At the r2SCAN meta-GGA level, La$_2$Ag$_6$In (P$\bar{3}$m1) shows a R at λ = 450 nm of 52 %, a R at λ = 550 nm of 62 %, a R at λ = 633 nm of 68 % and a R at λ = 650 nm of 69 %.
At the r2SCAN meta-GGA level, BaPt$_6$Ga$_4$ (P$\bar{6}$m2) shows a R at λ = 450 nm of 53 %, a R at λ = 550 nm of 53 %, a R at λ = 633 nm of 57 % and a R at λ = 650 nm of 58 %.
At the r2SCAN meta-GGA level, Zr$_3$Co$_2$Ru (P4/mmm) shows a R at λ = 450 nm of 50 %, a R at λ = 550 nm of 48 %, a R at λ = 633 nm of 49 % and a R at λ = 650 nm of 49 %.
According to r2SCAN meta-GGA, ScMoB$_2$ (Pmc2$_1$) has a R at λ = 450 nm of 46 %, a R at λ = 550 nm of 44 %, a R at λ = 633 nm of 50 % and a R at λ = 650 nm of 51 %.
At the r2SCAN meta-GGA level, Co$_2$NiPd (P4/nmm) shows a R at λ = 450 nm of 64 %, a R at λ = 550 nm of 66 %, a R at λ = 633 nm of 70 % and a R at λ = 650 nm of 70 %.
According to r2SCAN meta-GGA, LaNiIn (C2/m) has a R at λ = 450 nm of 51 %, a R at λ = 550 nm of 48 %, a R at λ = 633 nm of 52 % and a R at λ = 650 nm of 53 %.
At the r2SCAN meta-GGA level, Sr$_2$Pd$_6$InSb (C2/m) shows a R at λ = 450 nm of 53 %, a R at λ = 550 nm of 53 %, a R at λ = 633 nm of 51 % and a R at λ = 650 nm of 51 %.
According to r2SCAN meta-GGA, SrIr$_3$Ge$_7$ (R$\bar{3}$c) has a R at λ = 450 nm of 48 %, a R at λ = 550 nm of 48 %, a R at λ = 633 nm of 49 % and a R at λ = 650 nm of 48 %.